Simulation summary

At the r2SCAN level, ordered Co-for-Ti substitution (1 per 8 Ti sites) in TiN in Fm-3m (neutral Ti7CoN8 cell of symmetry Fm-3m) shows an average lattice constant a (per host unit cell) of 4.226 angstrom and a Co magnetic moment of 2.11 Bohr magnetons.
At the r2SCAN level, ordered Sn-for-Ru substitution (1 per 16 Ru sites) in Ru in P63/mmc (neutral Ru15Sn supercell, space group P-6m2) shows an average lattice constant a (per host unit cell) of 2.726 angstrom and a c_avg (host-cell basis) of 4.313 angstrom.